DFT results

pyrite-type PbO$_{2}$(110) surface, d$_{slab}$ = 3.8 Å by HSE12s -> theoretical VBM–CBM gap 2.06 eV [experiment: bulk PbO2 (β, P42/mnm): optical gap 1.7 eV]
P$_{2}$S$_{3}$ in Pmn2$_{1}$, nanosheet, layer count 1 by r2SCAN+D3(BJ) -> VBM depth below vacuum 6.31 eV
Ni$_{6}$RhW(100) surface in I4/mmm, d$_{slab}$ = 7.3 Å by LDA -> magnetic moment 0.00 Bohr magnetons per atom
RuLaMgBaO$_{6}$ in I-4, Cs$_{\mathrm{Ba}}$, 1 of 4 replaced by sX-LDA (remark: not the ground state; doubtful: the cells may be in different spin or electronic states, so their differences needn't come from the stated change) -> theoretical width of the largest electronic gap close to E$_{F}$ 2.329 eV, largest on-site spin moment 2.355 μB
Pd$_{8}$Si$_{2}$P in P-1, neutral V$_{\mathrm{Si}}$, 33 atoms per supercell by HSE06 -> density of states within about 0.4 eV of the Fermi energy 0.290 states/eV per atom
InRh$_{4}$Mg$_{5}$(110) surface in P4/mmm, d$_{slab}$ = 8.8 Å by HSE06 -> density of states within about 0.2 eV of the Fermi energy 0.384 states/eV per atom
La6IrSn2 in P-62m, (10-10) surface, 14.7 Å film by PBEsol -> surface energy per unit area 0.90 J m⁻²
delta-Ni$_{2}$Al$_{3}$, Zr$_{\mathrm{Al}}$ (6-fold site), 1 of 18 replaced by HSE06 -> substitution energy E$_{sub}$ 1.46 eV
L11 CuAu(11-20) surface, d$_{slab}$ = 12.7 Å by MS1 -> density of states within about 0.2 eV of the Fermi energy 0.331 states/eV per atom
CaO2 in Pna21, (010) surface, 3.6 Å film by PBEsol -> surface energy per unit area 0.95 J m⁻²
VNaF$_{4}$(001) surface in P2$_{1}$/c, d$_{slab}$ = 3.7 Å by HSE06 -> magnetic moment 0.33 Bohr magnetons per atom
WSb$_{2}$S(110) surface in C2/m, d$_{slab}$ = 12.5 Å by HSE06 (remark: doubtful: the gap is so narrow that the bands may be crossed or inverted) -> theoretical VBM–CBM gap 0.13 eV